How well do first-principles methods describe LuIrSn (P-62m)?

Lattice constant a
- calculated, r2SCAN: 7.471 Å
- measured: 7.45 Å (Fe2P type)

Lattice constant c
- calculated, r2SCAN: 3.759 Å
- measured: 3.75 Å (Fe2P type)